Calculated properties

Formula  Space group  System  measured  Functional  Remark  Result
TiZr  -  (100) film, about 8 Å thick ({11-20} on the underlying hexagonal axes), with Nb for the outermost Ti  -  PBEsol  -  average nearest-neighbor distance 2.811 Å; out-of-plane distance between the outermost atoms 6.204 Å; shortest interatomic distance between a substituted site and the remainder of the film 2.594 Å
Si₂SnGe  No. 25  point defect Al_Si (next to 4 Sn), on 1 of 12 sublattice sites  -  r²SCAN  -  substitution energy E_sub 0.4 eV
NaLiTa₂O₆  No. 146  point defect Li_Na[0], 40-atom host supercell  -  HSE06@PBE  -  calculated largest eigenvalue gap in the neighborhood of the Fermi level 5.215 eV; calculated energy of the lowest unoccupied state relative to the highest occupied state 5.215 eV
(100)-oriented Mn₂SiGe surface  No. 4  13.9 Å thick layer  -  PBE  -  work function φ 4.3 eV
GeSiC  No. 12  -  -  PBE  -  heat of formation 0.4 eV/atom
Y3BiCl12  Im-3m  -  -  PET-MAD-S 1.6 (machine-learned potential)  -  average volume per atom 37 Å^3/atom
Hf2Ti4C3N3  Cm  -  -  PBEsol  -  near-Fermi-level density of states (DOS, window half-width ≈ 0.4 eV) 0.301 states/eV per atom
wurtzite AlAs  No. 186  -  AlAs (F-43m): band gap 2.16 eV (approximate)  HSEsol  -  calculated energy band gap 2.4 eV
TiTaC₂  No. 166  vanadium dopant on a Ta site, on 1 of 7 sublattice sites  -  rev-vdW-DF2  -  near-Fermi-level density of states (DOS, window half-width ≈ 0.4 eV) 0.317 states/eV per atom
(112̄0)-oriented AlV surface  No. 187  8.2 Å thick layer  -  PBEsol  -  near-Fermi-level density of states (DOS, window half-width ≈ 0.2 eV) 1.185 states/eV per atom
In4GaAs5  Imm2  -  -  PET-OMat-S (machine-learned potential)  -  K_0 50 GPa
(110)-oriented YScN₂ surface  No. 123  7.1 Å thick layer  -  PBE  -  surface energy per unit area 1.0 J m-2
(100)-oriented C54-TiSi₂ surface  -  9.5 Å thick layer  -  PBEsol  -  surface energy per unit area 2.4 J m-2
MgSnN₂  No. 156  point defect O_N (next to 1 Mg and 3 Sn), doped with 12.5% oxygen  -  PBEsol  -  a-axis length 3.459 Å; c-axis lattice parameter 5.512 Å; average bond length at the dopant site (4 nearest neighbors) 2.177 Å; change in cell volume per atom 1.695 %
MgS  No. 186  -  -  PBEsol  -  calculated energy band gap 3.2 eV
Nb  Im-3m  neutral Nb vacancy, 32-atom cell  -  PBE  doubtful  near-Fermi-level density of states (DOS, window half-width ≈ 0.4 eV) 1.278 states/eV per atom